entrance-channel complex of the gas-phase MoO2I2 + H2O2 → MoO2(OOH)I + HI protolysis, singlet; ωB97X-D3(BJ); Mo-I bond length (bond that breaks during the reaction) 2.61 Å; Mayer bond index of the Mo-I bond that the reaction cleaves 1.06; H-O bond length (bond that breaks during the reaction) 0.97 Å; Mayer bond index of the H-O bond that the reaction cleaves 0.95; r(Mo–O) for the bond made in the reaction 2.56 Å; MBO(Mo–O) for the bond formed during the reaction 0.24
transition state for gas-phase ligand exchange between MoO2I2 and BCl3 to give MoO2ClI and BCl2I, singlet path, step 1 of 2; ωB97X-D3(BJ); Mo-I bond length (bond that breaks during the reaction) 2.68 Å; Mayer bond index of the Mo-I bond that the reaction cleaves 0.88; B-Cl bond length (bond that breaks during the reaction) 1.86 Å; Mayer bond index of the B-Cl bond that the reaction cleaves 0.96; r(Mo–Cl) for the bond made in the reaction 2.72 Å; MBO(Mo–Cl) for the bond formed during the reaction 0.40